DFT results

A nitrogen atom occupying a carbon lattice site (5-fold site) in Mg2C3 in C2/m, monoclinic (substitution level 1/36) was studied in optB88-vdW, where its calculated max. energy gap near E_F equals 1.369 eV and its calculated ε(lowest unoccupied) − ε(highest occupied) equals 0.000 eV.

Within r2SCAN-L, ordered Sn0.0625Ge0.875Si0.0625 in P3m1, trigonal (remark: doubtful: it includes the strain energy of another functional's geometry) is found to have a formation energy of 0.03 eV per atom.